Calculated properties

CoRhAg2Te8 (C2/m); AM05; near-Fermi-level density of states (DOS, window half-width ≈ 0.4 eV) 0.456 states/eV per atom
rock-salt tin arsenide; LAK; near-Fermi-level density of states (DOS, window half-width ≈ 0.4 eV) 0.333 states/eV per atom
TiIr3O8 (R-3); HSE06; near-Fermi-level density of states (DOS, window half-width ≈ 0.4 eV) 0.332 states/eV per atom
CoS (F-43m); r2SCAN; near-Fermi-level density of states (DOS, window half-width ≈ 0.4 eV) 1.054 states/eV per atom; largest normal-mode wavenumber at the simulation cell's Brillouin-zone center 405.5 cm^-1
Sc4Zr2In2ON (I4/mmm); PBEsol; near-Fermi-level density of states (DOS, window half-width ≈ 0.4 eV) 0.660 states/eV per atom; VRH shear modulus G 68.84 GPa; Young's modulus (Voigt–Reuss–Hill average) 174.0 GPa; largest normal-mode wavenumber at the simulation cell's Brillouin-zone center 542.1 cm^-1; mixing energy relative to Sc2ZrInO and Sc2ZrInN in the P4/mmm structure -5.518 meV/atom; Poisson's ratio from the Hill-averaged bulk and shear moduli 0.264
FeRu3Pt4 (I4/mmm); r2SCAN (remark: not the ground state); near-Fermi-level density of states (DOS, window half-width ≈ 0.4 eV) 0.993 states/eV per atom; spin polarisation in the vicinity of the Fermi level 1.63 %; highest spin magnetic moment among all atomic sites 3.481 μB
Hg4BiSb7 (P3m1); mBEEF; near-Fermi-level density of states (DOS, window half-width ≈ 0.4 eV) 0.330 states/eV per atom; mixing energy relative to HgSb2 and HgBi2 in the P-3m1 structure 1.588 meV/atom
YCuIn (P-62m); LDA; near-Fermi-level density of states (DOS, window half-width ≈ 0.4 eV) 0.502 states/eV per atom
A15 iron; LAK; near-Fermi-level density of states (DOS, window half-width ≈ 0.4 eV) 0.606 states/eV per atom; spin polarisation in the vicinity of the Fermi level -64.37 %; highest spin magnetic moment among all atomic sites 2.853 μB [experimental value: Fe (γ, Fm-3m): ordered moment = 0.7 μB (for Fe, neutron diffraction)]
Ba3Sc2ZrO9 (P-3m1), +4.5% isotropic strain within the (11-20) plane; LDA; near-Fermi-level density of states (DOS, window half-width ≈ 0.4 eV) 0.802 states/eV per atom
In6N2P2SbAs (P1); r2SCAN; near-Fermi-level density of states (DOS, window half-width ≈ 0.4 eV) 0.056 states/eV per atom
Ag3Sb (Pmmn); LDA (VWN); near-Fermi-level density of states (DOS, window half-width ≈ 0.4 eV) 0.258 states/eV per atom